With DFT (r2SCAN), we obtain for CrMnRhGe [F-43m, cubic] a states at the Fermi level per eV per atom of its element (Cr 3d) of 0.75, a states at the Fermi level per eV per atom of its element (Mn 3d) of 0.16, a states at the Fermi level per eV per atom of its element (Rh 4d) of 0.49, a states at the Fermi level per eV per atom of its element (Ge 4s) of 0.017 and a states at the Fermi level per eV per atom of its element (Ge 4p) of 0.18.